[RPBE on r2SCAN geometries] Ni3Si (Pm-3m), dissolved Mn, rich limits set by the pure elements or spontaneous vacancies, ignoring other compounds (remark: the same calculation in r2SCAN missed its lab check; this route is in doubt): Q (V_Ni mechanism, equilibrium, Ni-rich, from the most stable site) = 2.71 eV, equilibrium Ea for Ni-vacancy-assisted diffusion from the ground-state site, Si-rich = 1.76 eV